Computed values

CeIn2WO8 (Cmmm) was studied in DFT (r2SCAN), where its minimum W–O interatomic distance equals 1.91 angstrom, its minimum Ce–O interatomic distance equals 2.11 angstrom and its minimum In–O interatomic distance equals 2.16 angstrom. TaOBr2Cl (C2/m) was studied in r2SCAN+rVV10, where its minimum Ta–O interatomic distance equals 1.91 angstrom, its minimum Ta–Cl interatomic distance equals 2.28 angstrom and its minimum Ta–Br interatomic distance equals 2.43 angstrom. Within DFT (r2SCAN), Mn5AuS8 (F-43m) is found to have a minimum Mn–S interatomic distance of 2.37 angstrom and a minimum Au–S interatomic distance of 2.42 angstrom. Sr5Ca6La (Immm) was studied in DFT (r2SCAN), where its minimum Ca–La interatomic distance equals 3.83 angstrom and its minimum Sr–Ca interatomic distance equals 3.90 angstrom. Within DFT (r2SCAN), ScIrGe (P4/nmm) is found to have a minimum Ir–Ge interatomic distance of 2.56 angstrom and a minimum Sc–Ir interatomic distance of 2.83 angstrom. Within r2SCAN+rVV10, C35H30BrFN4O4 (P1) is found to have a minimum C–Br interatomic distance of 1.89 angstrom. Ag2Ge3Br8 (C2/m) was studied in r2SCAN+rVV10, where its minimum Ge–Br interatomic distance equals 2.70 angstrom and its minimum Ag–Br interatomic distance equals 2.81 angstrom. Within DFT (r2SCAN), La2ScIn (P2_1/m) is found to have a minimum Sc–In interatomic distance of 3.05 angstrom, a minimum La–Sc interatomic distance of 3.38 angstrom and a shortest La–La distance of 3.41 angstrom. Sr7Bi3N2 (Cmmm) was studied in r2SCAN+rVV10, where its minimum Sr–N interatomic distance equals 2.55 angstrom and its minimum Sr–Bi interatomic distance equals 3.50 angstrom. La10US16 (P-4) was studied in DFT (r2SCAN), where its minimum La–S interatomic distance equals 2.88 angstrom and its minimum U–S interatomic distance equals 2.88 angstrom. Ba2Rh5Sn4 (Fmmm) was studied in DFT (r2SCAN), where its minimum Rh–Sn interatomic distance equals 2.60 angstrom and its minimum Ba–Sn interatomic distance equals 3.53 angstrom. Within r2SCAN+rVV10, BaAgBiS3 (P21/m) is found to have a minimum Ag–S interatomic distance of 2.59 angstrom, a minimum Bi–S interatomic distance of 2.78 angstrom and a minimum Ba–S interatomic distance of 3.18 angstrom. Within r2SCAN+rVV10, C22H34O4 (P-1) is found to have a minimum H–O interatomic distance of 0.98 angstrom, a minimum C–H interatomic distance of 1.08 angstrom, a shortest C–C distance of 1.33 angstrom and a minimum C–O interatomic distance of 1.43 angstrom. Ca2Ru2Rh3B4 (Fmmm) was studied in DFT (r2SCAN), where its minimum Ru–B interatomic distance equals 2.08 angstrom, its minimum Rh–B interatomic distance equals 2.19 angstrom and its minimum Ca–B interatomic distance equals 3.00 angstrom. Fe2InSnO6 (P1) was studied in r2SCAN+U, where its minimum Fe–O interatomic distance equals 1.98 angstrom, its minimum Sn–O interatomic distance equals 2.04 angstrom and its minimum In–O interatomic distance equals 2.10 angstrom. Within r2SCAN+rVV10, CsPbTaO4 (P21/m) is found to have a minimum Ta–O interatomic distance of 1.80 angstrom, a minimum Pb–O interatomic distance of 2.24 angstrom and a minimum Cs–O interatomic distance of 2.98 angstrom.